First-principles data

## silicon, Sn_{Si}–C_{i} complex, charge -1, spin 1/2, about Cs symmetry, nucleus: Si with 1 C at 1.79 Å and 3 Si at 2.32 to 2.41 Å, 3.1 Å from the atom with the most spin
HSE06 results
remark: probably depends on the cell's size; the isotropic part lacks core polarization
A_iso(²⁹Si): -53.8 MHz
axial component b of the ²⁹Si hyperfine tensor (A∥ = a + 2b): -0.72 MHz